formula; space group; system; functional; remark; result
ordered In0.25Al0.75As; P-43m; Nb_Al, ordered alloy, chemical potentials referenced to the elemental phases; rev-vdW-DF2 with HSE06 band edges; not checked against measurements; "energy of defect formation with the Fermi level at the gap centre 2.54 eV; q minimizing the formation energy E_f(q) at EF = Eg/2 above the VBM 0.00 e"
ordered Mg0.75Cd0.25Te; P-43m; Zn_i, ordered alloy, chemical potentials referenced to the elemental phases; HSE; "a lower state may be missing; not checked against measurements"; "energy of defect formation with the Fermi level at the gap centre 1.23 eV; q minimizing the formation energy E_f(q) at EF = Eg/2 above the VBM 2 e; defect formation energy of the +2 charge state for EF at the valence band edge -1.52 eV; defect formation energy of the 0 charge state for EF at the valence band edge 1.82 eV"
ordered Ga0.875Al0.125As; F-43m; Ta_Al, ordered alloy, chemical potentials referenced to the elemental phases; rev-vdW-DF2 with HSE06 band edges; not checked against measurements; "energy of defect formation with the Fermi level at the gap centre 2.96 eV; q minimizing the formation energy E_f(q) at EF = Eg/2 above the VBM 1 e"
ZrSiO4; I41/amd; Mn_Si, atoms exchanged with reservoirs of the pure elements; HSE; "a hybrid suits this metal reservoir poorly; not checked against measurements"; "energy of defect formation with the Fermi level at the gap centre 4.41 eV; q minimizing the formation energy E_f(q) at EF = Eg/2 above the VBM -1 e; defect formation energy of the +2 charge state for EF at the valence band edge 2.80 eV; defect formation energy of the +1 charge state for EF at the valence band edge 2.94 eV; defect formation energy of the 0 charge state for EF at the valence band edge 4.72 eV; defect formation energy of the -1 charge state for EF at the valence band edge 7.64 eV"
rhombohedral Bi2Te3; -; Au_Bi, atoms exchanged with reservoirs of the pure elements; r²SCAN+rVV10 with HSE06 band edges; not checked against measurements; "energy of defect formation with the Fermi level at the gap centre 1.14 eV; q minimizing the formation energy E_f(q) at EF = Eg/2 above the VBM -2 e"
Bi3SbTe6; R-3m; Si_Te, chemically ordered alloy, 6c lattice site, 3-fold coordinated by Bi at an average of 3.07 Å, atoms exchanged with the pure elemental phases; r²SCAN+rVV10 with HSE06 band edges; not checked against measurements; "energy of defect formation with the Fermi level at the gap centre 2.27 eV; q minimizing the formation energy E_f(q) at EF = Eg/2 above the VBM -2 e"
2H-MoTe2; P63/mmc; Ir on Mo's site, with the pure elements as reservoirs; HSE; "a hybrid suits this metal reservoir poorly; not checked against measurements"; "energy of defect formation with the Fermi level at the gap centre 1.29 eV; q minimizing the formation energy E_f(q) at EF = Eg/2 above the VBM 0.00 e; defect formation energy of the +1 charge state for EF at the valence band edge 0.94 eV; defect formation energy of the 0 charge state for EF at the valence band edge 1.29 eV; defect formation energy of the -1 charge state for EF at the valence band edge 2.11 eV"
zinc-blende CdS; -; K_i, atoms exchanged with reservoirs of the pure elements; rev-vdW-DF2 with HSE06 band edges; "a lower state may be missing; not checked against measurements"; "energy of defect formation with the Fermi level at the gap centre -0.22 eV; q minimizing the formation energy E_f(q) at EF = Eg/2 above the VBM 1 e"
GaAlSb2; P-4m2; interstitial H, an ordered alloy, with the pure elements as reservoirs; HSE; "a lower state may be missing; not checked against measurements"; "energy of defect formation with the Fermi level at the gap centre 1.24 eV; q minimizing the formation energy E_f(q) at EF = Eg/2 above the VBM -1 e; defect formation energy of the +1 charge state for EF at the valence band edge 0.79 eV; defect formation energy of the -1 charge state for EF at the valence band edge 1.79 eV"
1T-HfS2; P-3m1; Ba_Hf, atoms exchanged with reservoirs of the pure elements; rev-vdW-DF2 with HSE06 band edges; not checked against measurements; "energy of defect formation with the Fermi level at the gap centre 2.64 eV; q minimizing the formation energy E_f(q) at EF = Eg/2 above the VBM 0.00 e"
cubic Dy2O3; -; Bi_Dy, Wyckoff 8a site with 6 O neighbours, mean distance 2.28 Å, chemical potentials set to the elemental phases; rev-vdW-DF2 with HSE06 band edges; "the guest's 4f shell is frozen; not checked against measurements"; "energy of defect formation with the Fermi level at the gap centre 5.99 eV; q minimizing the formation energy E_f(q) at EF = Eg/2 above the VBM 0.00 e"
ordered In0.25Al0.75P; P-43m; Mo_Al, ordered alloy, chemical potentials referenced to the elemental phases; HSE; "a hybrid suits this metal reservoir poorly; not checked against measurements"; "energy of defect formation with the Fermi level at the gap centre 2.90 eV; q minimizing the formation energy E_f(q) at EF = Eg/2 above the VBM 1 e; defect formation energy of the +1 charge state for EF at the valence band edge 1.70 eV; defect formation energy of the 0 charge state for EF at the valence band edge 2.90 eV; defect formation energy of the -1 charge state for EF at the valence band edge 4.86 eV"
ordered Hf0.5Zr0.5O2; P-1; Sc_Zr, ordered alloy, chemical potentials referenced to the elemental phases; r²SCAN with HSE06 band edges; not checked against measurements; "energy of defect formation with the Fermi level at the gap centre 0.86 eV; q minimizing the formation energy E_f(q) at EF = Eg/2 above the VBM -1 e"
Si2CN4; Aea2; Cr_Si, atoms exchanged with reservoirs of the pure elements; HSE; "a hybrid suits this metal reservoir poorly; not checked against measurements"; "energy of defect formation with the Fermi level at the gap centre 2.72 eV; q minimizing the formation energy E_f(q) at EF = Eg/2 above the VBM -1 e; defect formation energy of the +1 charge state for EF at the valence band edge 2.38 eV; defect formation energy of the 0 charge state for EF at the valence band edge 3.01 eV; defect formation energy of the -1 charge state for EF at the valence band edge 5.61 eV; defect formation energy of the -2 charge state for EF at the valence band edge 9.86 eV"
cubic Sc2O3; Ia-3; K_i, atoms exchanged with reservoirs of the pure elements; rev-vdW-DF2 with HSE06 band edges; "a lower state may be missing; not checked against measurements"; "energy of defect formation with the Fermi level at the gap centre 3.49 eV; q minimizing the formation energy E_f(q) at EF = Eg/2 above the VBM 1 e"
Aurivillius-phase SrBi2Ta2O9; Cmc21; Zn on Bi's site, with the pure elements as reservoirs; rev-vdW-DF2 with HSE06 band edges; not checked against measurements; "energy of defect formation with the Fermi level at the gap centre 1.21 eV; q minimizing the formation energy E_f(q) at EF = Eg/2 above the VBM -1 e"
ordered Mg0.125Zn0.875Se; F-43m; C_i, ordered alloy, at the chemical-potential limit that minimizes the defect formation energy, μ_C = 0 eV referenced to the element; r²SCAN with HSE06 band edges; "a lower state may be missing; not checked against measurements"; energy of defect formation with the Fermi level at the gap centre 5.39 eV
CaF2; Fm-3m; Co_i, atoms exchanged with reservoirs of the pure elements; HSE; "a lower state may be missing; a hybrid suits this metal reservoir poorly; not checked against measurements"; "energy of defect formation with the Fermi level at the gap centre 1.74 eV; q minimizing the formation energy E_f(q) at EF = Eg/2 above the VBM 2 e; defect formation energy of the +3 charge state for EF at the valence band edge -8.24 eV; defect formation energy of the +2 charge state for EF at the valence band edge -7.70 eV; defect formation energy of the +1 charge state for EF at the valence band edge -2.33 eV; defect formation energy of the 0 charge state for EF at the valence band edge 5.80 eV"
normal spinel MgAl2O4; -; Pt_Mg, atoms exchanged with reservoirs of the pure elements; HSE; "a hybrid suits this metal reservoir poorly; not checked against measurements"; "energy of defect formation with the Fermi level at the gap centre 8.45 eV; q minimizing the formation energy E_f(q) at EF = Eg/2 above the VBM 0.00 e; defect formation energy of the +3 charge state for EF at the valence band edge 3.95 eV; defect formation energy of the +2 charge state for EF at the valence band edge 4.61 eV; defect formation energy of the +1 charge state for EF at the valence band edge 5.55 eV; defect formation energy of the 0 charge state for EF at the valence band edge 8.45 eV"
orthorhombic Sb2Se3; Pnma; C on Se's site, on the 4c site with 3 Sb neighbours at a mean 2.87 Å, with the pure elements as reservoirs; HSE; not checked against measurements; "energy of defect formation with the Fermi level at the gap centre 4.26 eV; q minimizing the formation energy E_f(q) at EF = Eg/2 above the VBM -2 e; defect formation energy of the +4 charge state for EF at the valence band edge 1.97 eV; defect formation energy of the +2 charge state for EF at the valence band edge 2.90 eV; defect formation energy of the -2 charge state for EF at the valence band edge 5.71 eV"
Al7BN8; Cm; Re_B, ordered alloy, chemical potentials referenced to the elemental phases; r²SCAN with HSE06 band edges; not checked against measurements; "energy of defect formation with the Fermi level at the gap centre 3.53 eV; q minimizing the formation energy E_f(q) at EF = Eg/2 above the VBM 1 e"
rhombohedral MoS2; -; Li_i, atoms exchanged with reservoirs of the pure elements; rev-vdW-DF2 with HSE06 band edges; "a lower state may be missing; not checked against measurements"; "energy of defect formation with the Fermi level at the gap centre -1.12 eV; q minimizing the formation energy E_f(q) at EF = Eg/2 above the VBM 1 e"
ordered Mg0.5Zn0.5O; Pmc21; Ar_i, ordered alloy, chemical potentials referenced to the elemental phases; HSE; "a lower state may be missing; not checked against measurements"; "energy of defect formation with the Fermi level at the gap centre 5.46 eV; q minimizing the formation energy E_f(q) at EF = Eg/2 above the VBM 0.00 e; defect formation energy of the 0 charge state for EF at the valence band edge 5.46 eV"
rhombohedral BaTiO3; R3m; Si_Ba, atoms exchanged with reservoirs of the pure elements; r²SCAN with HSE06 band edges; not checked against measurements; "energy of defect formation with the Fermi level at the gap centre 2.69 eV; q minimizing the formation energy E_f(q) at EF = Eg/2 above the VBM 2 e"
cubic ZnS; -; W_Zn, atoms exchanged with reservoirs of the pure elements; rev-vdW-DF2 with HSE06 band edges; not checked against measurements; "energy of defect formation with the Fermi level at the gap centre 4.09 eV; q minimizing the formation energy E_f(q) at EF = Eg/2 above the VBM 1 e"
ordered AlSb0.125As0.875; F-43m; Au_i, ordered alloy, chemical potentials referenced to the elemental phases; HSE; "a lower state may be missing; not checked against measurements"; "energy of defect formation with the Fermi level at the gap centre 1.88 eV; q minimizing the formation energy E_f(q) at EF = Eg/2 above the VBM 1 e; defect formation energy of the +1 charge state for EF at the valence band edge 1.05 eV; defect formation energy of the -1 charge state for EF at the valence band edge 3.68 eV"
α-quartz GeO2; P3121; interstitial Pt, with the pure elements as reservoirs; rev-vdW-DF2 with HSE06 band edges; "a lower state may be missing; an unsure finite-size correction; not checked against measurements"; "energy of defect formation with the Fermi level at the gap centre 2.92 eV; q minimizing the formation energy E_f(q) at EF = Eg/2 above the VBM 2 e"
ordered Mg0.25Zn0.75Se; P-43m; Cu_Zn, ordered alloy, chemical potentials referenced to the elemental phases; r²SCAN with HSE06 band edges; not checked against measurements; "energy of defect formation with the Fermi level at the gap centre 1.64 eV; q minimizing the formation energy E_f(q) at EF = Eg/2 above the VBM -1 e"
rhombohedral perovskite LaAlO3; -; Si_La, atoms exchanged with reservoirs of the pure elements; r²SCAN with HSE06 band edges; not checked against measurements; "energy of defect formation with the Fermi level at the gap centre 6.16 eV; q minimizing the formation energy E_f(q) at EF = Eg/2 above the VBM 1 e"
orthorhombic PbZrO3; -; F_O, Wyckoff 4g, CN = 2 (Zr) + 1 (Pb), ⟨d⟩ = 2.21 Å, μ = μ(pure element) for each species; r²SCAN with HSE06 band edges; not checked against measurements; "energy of defect formation with the Fermi level at the gap centre -1.28 eV; q minimizing the formation energy E_f(q) at EF = Eg/2 above the VBM 1 e"
luzonite Ga0.75Al0.25As; -; Hf_Ga, ordered alloy, chemical potentials referenced to the elemental phases; rev-vdW-DF2 with HSE06 band edges; not checked against measurements; "energy of defect formation with the Fermi level at the gap centre 0.86 eV; q minimizing the formation energy E_f(q) at EF = Eg/2 above the VBM 1 e"
ordered AlSb0.5As0.5; P-4m2; Li_Al, ordered alloy, chemical potentials referenced to the elemental phases; rev-vdW-DF2 with HSE06 band edges; not checked against measurements; "energy of defect formation with the Fermi level at the gap centre 0.91 eV; q minimizing the formation energy E_f(q) at EF = Eg/2 above the VBM -1 e"